Simulation summary

crystal & symmetry & case & functional & remark & result \\
\hline
monoclinic ZrO2 & P21/c & Si on Zr's site next to a vacancy of O, charge -1, at a 3-fold site of O, C1 symmetry & HSE06 at r²SCAN's lattice & - & mean separation of the defect's silicon atom from 2 neighbouring oxygen atoms 1.702 Å \\
amorphous In-Zn oxide (In:Zn = 1:5) & - & O atom (bonded to 1 In and 3 Zn; 2.92 Å from the defect) at an O vacancy holding one H (charge +1; as H on metal; the missing O was bonded to 4 Zn; nearest metals Zn at 1.9 Å, Zn at 2.0 Å, Zn at 2.1 Å, Zn at 2.1 Å and Zn at 3.5 Å) & r²SCAN & not checked against measurements; a learned potential made the glass; without the cell's charged background, about 0.2 eV higher per unit of positive charge; with the core hole its sign may differ & initial-state O 1s core-level shift (CLS) from the mean O binding energy in the defect-free film -0.44 eV; initial-state contribution to the O 1s binding energy shift, referenced to the same atom with no defect present -0.02 eV \\
P6_3mc GaN with a substitutional Hf_Ga concentration of 6.1×10²⁰ cm⁻³ (1.39% of Ga sites) & - & periodically doped with neutral impurities, r2SCAN cell parameters from before doping, excluding SOC & TASK on r²SCAN geometries & the same calculation in HSE06 missed its lab check & Fermi energy measured from the top of the valence band 3.938 eV; increase in the optical gap ΔE$_g$,opt 1.083 eV; optical (conductivity) effective mass of electrons 0.366 m₀; unscreened plasma energy ħω_p 1.52 eV \\
θ-Al2O3 & C2/m & N on O's site next to a vacancy of Al, charge +1, spin 1/2, on the Al site with 4 O at a mean 1.77 Å and the O site with 3 Al at a mean 1.83 Å, about C1 symmetry, nucleus: Al with 6 O at 1.85 to 2.00 Å, part of the defect, 2.73 Å from the atom with the most spin & PBEsol on HSE06 geometries & the isotropic part lacks core polarization & a$_{iso}$(²⁷Al) 0.74 MHz; ²⁷Al anisotropic hyperfine constant b (A∥ = a + 2b) 0.75 MHz \\
clean AlN(10$\bar{1}$0) slab & - & C atom (bonded to O and Mo; C-O 1.21 Å, C-Mo 1.95 Å; one of 2 alike) of intact adsorbed Mo(CO)6, areal coverage of 1.08 per square nanometer & PBEsol ΔSCF on r²SCAN+rVV10 geometries & its lab check passed, but had no case like this; a bond of the surface opens & C 1s binding energy (referenced to the vacuum level of the adsorbate-free surface, calibrated to one measured line) 290.74 eV \\
amorphous 10:1:1 indium-gallium-zinc oxide & - & O atom (bonded to 3 In and 1 Zn at 1.95 to 2.29 Å), defect-free quenched configuration #6 & LAK on r²SCAN geometries & such values missed their lab check; a learned potential made the glass & ¹⁷O quadrupolar coupling constant C_Q -1.25 MHz \\
β-Si$_3$N$_4$(0001) with F and NH coverages of 6.0 and 6.0 nm⁻², respectively & - & ligand transfer F* + AlCl(CH3)2 → Cl* + AlF(CH3)2, which hands Cl to a top Si atom (originally bonded to 3 N and 1 F), A = 1.50 nm² per surface cell & transition-state theory on ωB97M-V//r²SCAN+rVV10 & r2SCAN+rVV10 missed its lab check on barriers; a higher saddle may lie on the way & log10 of the rate per empty site in s⁻¹ for gas-phase reactant at 1 Torr crossing the barrier at 150 °C -9.0; log10 of the rate per empty site in s⁻¹ for gas-phase reactant at 1 Torr crossing the barrier at 250 °C -7.4; log10 of the rate per empty site in s⁻¹ for gas-phase reactant at 1 Torr crossing the barrier at 350 °C -6.2; log10(k/s⁻¹) from the adsorbed state at 150 °C -6.7; log10(k/s⁻¹) from the adsorbed state at 250 °C -3.1; log10(k/s⁻¹) from the adsorbed state at 350 °C -0.7 \\
reaction Ni(CH2CHCH2)(Cp)* → Ni(cyclo[CCHCHCHCH])(CH2CHCH2)* + H* on Si-terminated NiSi2(111) precovered with 15.6 Ni per nm² & - & lateral cell area: 1.15 nm² & rev-vdW-DF2 & - & C-H bond length in the transition state (breaking bond) 2.11 Å; magnitude of the imaginary vibrational wavenumber at the saddle point, slab kept rigid 132 cm-1; net adsorbate charge at the transition state from Bader analysis -0.76 e; ZPE(TS) − ZPE(reactant state) -0.14 eV \\
the gas-phase ligand exchange Hf(N(CH3)2)3Cp + Al(CH3)3 → Hf(N(CH3)2)2(CH3)Cp + Al(N(CH3)2)(CH3)2 & - & - & ωB97X-D3(BJ) & - & Δ$_r$S(298 K, 1 bar) -2.3 J/(mol K); change in zero-point energy on reaction 3.3 kJ/mol \\
one He atom on free-standing monolayer 1H-MoS2 with a vacancy of one Mo and three of its S neighbours (cut from the upper face) & - & at the top-side physisorption well & HSE06-D3(BJ) on r²SCAN+rVV10 geometries & the defect has reconstructed, with an atom moved to another site & calculated occupied–unoccupied gap at the Brillouin-zone centre (77-atom periodic sheet) 1.44 eV \\
ZnO & P63mc & wurtzite structure, in hydrostatic tension & r²SCAN & - & stress under hydrostatic tension at 0.8% mean linear strain 3.38 GPa; stress under hydrostatic tension at 2% mean linear strain 7.77 GPa; stress under hydrostatic tension at 4% mean linear strain 13.5 GPa; stress under hydrostatic tension at 6% mean linear strain 17.8 GPa; stress under hydrostatic tension at 8% mean linear strain 20.8 GPa; stress under hydrostatic tension at 10% mean linear strain 22.8 GPa \\
a 3-atom Re cluster on a free monolayer of MoS2, with one top S in 16 missing & - & lowest form found, unreacted with the surface & PBEsol & the same calculation in r2SCAN+rVV10 missed its lab check; rests on an intact structure that is metastable against reacting with the surface; the flat form isn't level & excess energy per atom relative to the bulk metal 3.20 eV; E$_b$/n relative to isolated gas-phase atoms (positive = bound) 5.58 eV \\
MgZn3Se4 & P-43m & Pt on Mg's site, an ordered alloy & HSE06 & a charge may not be stable & minimum stable charge state -2 e \\
hydroxylated α-cristobalite SiO$_2$(101) (single silanols, 4.9 OH/nm²) & - & reaction O-Al(NMe2)2* + NH3 → O-Al(NH2)(NMe2)* + HNMe2 (co-reactant's ligand exchange; following O-H* + Al(NMe2)3 → O-Al(NMe2)2* + HNMe2; the grafted Al is bonded to one O and one OH of the surface), lateral cell size 1.63 nm² & HSE06-D3(BJ)//r²SCAN+rVV10 with a ωB97M-V cluster correction & not checked against measurements; includes a rearrangement of the surface & adsorption energy E$_{ads}$ of the reactant (negative = exothermic) -0.93 eV \\
gaseous IrO2(OH) & - & name: hydroxodioxoiridium & G0W0@ωB97X-D3(BJ)//ωB97X-D3(BJ) & not checked against measurements & ionization energy of occupied level 7, counted from the highest, degenerate levels grouped 15.8 eV; ionization energy of occupied level 8, counted from the highest, degenerate levels grouped 16.8 eV; ionization energy of occupied level 9, counted from the highest, degenerate levels grouped 18.2 eV; ionization energy of occupied level 10, counted from the highest, degenerate levels grouped 29.6 eV; ionization energy of occupied level 11, counted from the highest, degenerate levels grouped 31.4 eV \\
NH2NH adsorbed on Mo(321) precovered with 10.8 F per nm² & - & 1.11 nm² cell & RPBE//rev-vdW-DF2 & the same calculation in rev-vdW-DF2 missed its lab check on clean surfaces & formation energy referenced to gas-phase NH$_3$ and H$_2$ 1.66 eV; shift in adsorption energy vs. the clean surface (positive if weaker) 1.12 eV \\
amorphous In-Zn-O with In:Zn = 1:3 & - & Zn atom (neighbours O at 1.96, 1.97 and 2.10 Å; nearest metal In at 2.96 Å; 5.23 Å from the defect) at an O vacancy holding one H (charge 0; as H on metal; the missing O was bonded to 2 In and 2 Zn; nearest metals In at 2.0 Å, Zn at 2.1 Å, Zn at 2.3 Å, In at 2.6 Å and Zn at 2.7 Å) & HSE06 on r²SCAN geometries & not checked against measurements; a learned potential made the glass; it may ionize in a larger cell; the isotropic part lacks core polarization; this form is never the stable one in HSE06 & Fermi contact term a$_{iso}$ for ⁶⁷Zn 228 MHz; principal value of A(⁶⁷Zn) with the smallest magnitude 220 MHz; ⁶⁷Zn HFC tensor principal value of intermediate magnitude 223 MHz; largest-magnitude principal value of the ⁶⁷Zn hyperfine tensor 243 MHz \\
unsupported 6-cation-layer HfO$_2$ (111) slab cleaved from the monoclinic P21/c phase & - & clean surfaces, 2 Gd substituting for Hf and 1 O vacancy per 49 Å² cell, dopants in the surface cation layer & r²SCAN+rVV10 & this method missed its lab check & segregation energy E$_{seg}$ relative to the centre of the film (negative if favourable) -1.192 eV per Gd \\
C$_2$H$_6$ adsorbed at the hydroxylated (111) facet of bixbyite-structured In$_2$O$_3$ bearing 3.4 bridging OH groups per nm² & - & adsorbed without dissociation, 0.56/nm² & r²SCAN+rVV10 & not checked against measurements & adsorption energy (negative if bound) -0.39 eV \\
interstitial O near the a-HfO$_2$/a-In$_2$O$_3$ interface & - & interface 2, depth 3.0 Å into a-HfO$_2$, CN(Hf) = 3 and CN(O) = 1 for charge 0, CN(Hf) = 3 for charge -2 & HSE06 & one site in one model; shallow levels aren't counted & q(E$_F$ = E$_{VBM}$), a-In$_2$O$_3$ 0.00 e; q(E$_F$ = E$_{CBM}$), a-In$_2$O$_3$ -2 e \\
MgZn7Se8 & F-43m & C on Se's site, an ordered alloy, on the 16e site with 3 Zn + 1 Mg neighbours at a mean 2.47 Å & DD-RSH-CAM & a charge may not be stable & (+2/+1) double donor level above the valence band 0.58 eV; (+2/+1) double donor level below the conduction band 2.62 eV; (+1/0) donor level above the valence band 0.64 eV; donor ionization energy (+1/0) 2.56 eV \\
diffusion of the pair of substitutional Nb and a vacancy on Ni sites in bulk CsCl-type NiAl & - & - & PBEsol & not checked against measurements & energy barrier for migration 2.62 eV \\
amorphous 5:1:3 indium-gallium-zinc oxide & - & metal with a share of the trapped electrons at an O vacancy (charge 0) & LAK ΔSCF on r²SCAN geometries & not checked against measurements; a learned potential made the glass & mean Ga 2p core-level binding-energy shift over 5 Ga sites (relative to the Ga mean in the defect-free film) -0.35 eV; Ga 2p binding energy minus its mean value in the defect-free film (minimum over 5 Ga sites) -0.78 eV; XPS binding-energy shift of Ga 2p from the gallium average in the defect-free film (highest value among 5 sites where the probed atom is Ga) 0.02 eV; intersite spread in the chemical shift of the Ga 2p photoelectron binding energy (1σ, restricted to the 5 sites where that atom is Ga) 0.36 eV \\
HfO2 & Pca21 & Si on Hf's site next to interstitial O, charge +1, spin 1/2, about C1 symmetry, nucleus: Hf with 8 O at 2.03 to 2.87 Å, 2.87 Å from the atom with the most spin & PBEsol on HSE06 geometries & the electron may be partly the host's own & Voronoi spin population of the atom 0.000 electrons \\
gas-phase reaction Hf(CH3)2Cp2 + Si(NH2)4 → Hf(CH3)2(NH2)Cp + Si(NH2)3(cyclo[CHCHCHCHCH]) & - & second reactant: a molecular model of an amino group; surface modeled: silicon nitride & r²SCAN-D4//ωB97X-D3(BJ) & not checked against measurements & ΔH$_r$(T = 298 K) 131.1 kJ/mol \\
gas-phase protonolysis CrO$_2$Cl$_2$ + CH$_3$CH(CH$_3$)OH → CrO$_2$(CH$_3$CH(CH$_3$)O)Cl + HCl & - & - & r²SCAN-D4//ωB97X-D3(BJ) & the same calculation in ωB97M-V missed its lab check on transition metals' reaction enthalpies & ΔH$_r$(T = 298 K) -18.8 kJ/mol \\
shorted MIM structure with VN(001) plates and a (001)-oriented P4mm BaTiO$_3$ insulator & - & 16 cation planes thick, ending in TiO2 below and BaO above, rock-salt VN strained to fit the film, abrupt single-domain model, polarized toward the top interface & PBEsol on r²SCAN+rVV10 geometries & not checked against measurements; carriers spilled into the film in r2SCAN+rVV10, so barriers and fields reflect a pinned band edge, not the interface & electric field across the film thickness (negative when opposing the polarisation) 0.3 MV/cm \\
gaseous MnOBr & - & name: bromooxomanganese & binary-encounter-Bethe (BEB) theory on G0W0 levels//ωB97X-D3(BJ) & not checked against measurements; spin-contaminated & electron-impact ionisation rate coefficient for Maxwellian electrons at kT = 2 eV 2.4e-16 m³/s; electron-impact ionisation rate coefficient for Maxwellian electrons at kT = 3 eV 2.1e-15 m³/s; electron-impact ionisation rate coefficient for Maxwellian electrons at kT = 5 eV 1.3e-14 m³/s; electron-impact ionisation rate coefficient for Maxwellian electrons at kT = 10 eV 6.7e-14 m³/s \\
AlRh & Pm$\bar{3}$m, #221 & Sb in solid solution, chemical potentials bounded by the elemental phases or spontaneous vacancy formation, competing compounds not considered & r²SCAN & this method missed its lab check; may not be converged with the cell's size; this route is in doubt & equilibrium activation energy Q for diffusion via Rh vacancies in the Rh-rich limit, measured from its lowest-energy site 9.09 eV; activation energy for Rh-vacancy-mediated diffusion at equilibrium under Al-rich conditions, referenced to the most stable site 3.74 eV \\
surface reaction CC(O)CHC(C)O* → CCCHC(C)O* + O* over η2-CuAl(001) (Al/Cu termination, b < c < a setting) & - & - & r²SCAN+rVV10//rev-vdW-DF2 & not checked against measurements; the surface itself rearranges & reaction energy for separately adsorbed reactants and products -0.66 eV \\
amorphous 1:4:1 indium-gallium-zinc oxide & - & O atom (neighbours Ga at 1.84 Å (which has 4 O), Ga at 1.97 Å (3 O), In at 2.14 Å (6 O); 2.52 Å from the defect) at an O vacancy with one H 2.6 Å away (charge -1; as H on metal; the missing O was bonded to 1 In and 2 Ga; the metals nearest to the vacant site are Ga at 1.4 Å, In at 1.9 Å, Ga at 2.1 Å, Zn at 3.1 Å and Ga at 3.4 Å) & r²SCAN ΔSCF & not checked against measurements; a learned potential made the glass; metals trap two of the electrons, and in HSE06 such forms are almost never as stable as charge +1; without the cell's charged background, about 0.2 eV higher per unit of positive charge & O 1s binding energy relative to the average for oxygen in the defect-free film -0.28 eV \\
gas-phase dissociative electron attachment e⁻ + SiCl3(NEt2) → SiCl3⁻ + NEt2 & - & - & CCSD(T)//ωB97X-D3(BJ) & not checked against measurements & thermochemical threshold at 0 K 1.35 eV \\